Simulation summary

- cubic ZrOS(110)/orthorhombic CaZrO₃(001) junction: r²SCAN+rVV10 with HSE06 band edges valence band step from the substrate to the film 1.48 eV, conduction band step from the substrate to the film -0.667 eV